Computed values

Crystal; Case; Method; Remark; Result
bare C54-TiSi2(001); O atom (bonded to C, and to Si and Ti of the surface) of intact adsorbed acetic acid, coverage 0.64 per nm²; r²SCAN+rVV10; "the thin slab distorts; the surface is metastable, as it has a lower form"; "O–C bond length 1.42 Å; O–Si(surf) bond length 1.83 Å; O–Ti(surf) bond length 2.29 Å; z − z(top heavy atom of the adsorbate-free surface) 1.5 Å"
one added water molecule (whole or as two hydroxyls) in amorphous In-Ga oxide (In:Ga = 2:1); at a site beside a void where it rests at charge 0 as two hydroxyls, with O bonded to Ga at 1.86 Å, In at 2.16 Å, and O bonded to Ga at 1.87 Å, In at 2.17 Å, Fermi level at the conduction band minimum, against water vapour; DD-PBE0; "a learned potential made the glass; not checked against measurements, and a related check on crystals missed; without dispersion; one site in one model"; formation energy of the defect in the 0 charge state -0.68 eV
adsorbate-free Si(100) with buckled Si-Si dimers in a p(2×2) arrangement; Cl atom (bonded to Si of the surface) of reacted HCl (split into Cl (on Si) and H (on Si)), adsorbed at an areal density of 0.85/nm²; r²SCAN ΔSCF on r²SCAN+rVV10 geometries; other products may be lower; Cl 2p3/2 BE (vs. E_vac of the adsorbate-free surface, one-point calibration to experiment) 204.01 eV
gas-phase DEA reaction NiCl(OH) + e⁻ → Ni(OH) + Cl⁻; -; r²SCAN-D4//ωB97X-D3(BJ); not checked against measurements; thermochemical threshold at 0 K 0.90 eV